DFT results

Task: estimate the r2SCAN result for Bi diffusion along the coincidence interface of Rh(111) with Al-terminated α-Al2O3(0001) (matched at 3:1 surface cells, rotated by 30°, Al2O3 strained by -2.2% and -2.2%) (remark: this method missed its lab check; an idealized interface; the cell's two interfaces act on each other across the thin layer).
Answer: activation energy including any defect formation (along [-101]) 2.31 eV, activation energy including any defect formation (along [1-21]) 2.31 eV, activation energy in the easiest direction minus the bulk's -0.87 eV and activation energy in the easiest direction minus the bulk's, plus the segregation energy -2.20 eV

Task: estimate the RPBE result for C diffusion along the coincidence interface of Rh(111) with N-terminated wurtzite AlN(000-1) (4:3 lattice match, 30° rotation, strains of -0.1% and -0.1% in AlN) (remark: the same calculation in r2SCAN missed its lab check; an idealized interface).
Answer: activation energy including any defect formation (along [-101]) 1.31 eV, activation energy including any defect formation (along [1-21]) 1.31 eV, activation energy in the easiest direction minus the bulk's -0.23 eV and activation energy in the easiest direction minus the bulk's, plus the segregation energy -0.64 eV